Simulation summary

HfPtSe4 (No. 1) by PET-OMAD-S (machine-learned potential) (remark: doubtful: it includes the strain energy of another functional's geometry) → E_form -0.79 eV per atom
Au5Mn2Sb (I4/mmm) by vdW-DF-cx (remark: doubtful: it includes the strain energy of another functional's geometry) → E_form 0.08 eV per atom
MgMnCo2 (R-3m) by HSE06 (remark: doubtful) → E_form 0.00 eV per atom
TaMoAsSb (No. 44) by LAK (remark: doubtful: it includes the strain energy of another functional's geometry) → E_form 0.02 eV per atom
Ni5CdP (P4/mmm) by r²SCAN → E_form -0.19 eV per atom
InAl5As4P2 (No. 156) by r²SCAN → E_form -0.60 eV per atom
Cs2LiMnH6 (No. 164) by HSE06 (remark: doubtful: it includes the strain energy of another functional's geometry) → E_form -0.22 eV per atom
Ti5Rh4Pt (No. 123) by PET-OMat-S (machine-learned potential) → E_form -0.77 eV per atom
LiBiSi2O6 (No. 146) by AM05 (remark: doubtful: it includes the strain energy of another functional's geometry) → E_form -2.07 eV per atom
Zr6GeBi2 (No. 189), P-62m order with 42% unlike pairs by r²SCAN → E_form -0.48 eV per atom
TaPd9Ga2 (No. 139), I4/mmm order with 67% unlike pairs by r²SCAN → E_form -0.50 eV per atom
WFe2Ni (No. 123) by RPA@PBEsol (remark: doubtful: it includes the strain energy of another functional's geometry) → E_form 0.10 eV per atom
Ga4Al3Sb2As5 (R3m) by r²SCAN → E_form -0.41 eV per atom
HfRu6Sn (No. 123) by LDA (remark: doubtful: it includes the strain energy of another functional's geometry) → E_form 0.06 eV per atom
LaRhAuGa2 (No. 129) by PBEsol → E_form -0.73 eV per atom
ScGaInAlN4 (No. 6) by PET-OMat-S (machine-learned potential) → E_form -0.86 eV per atom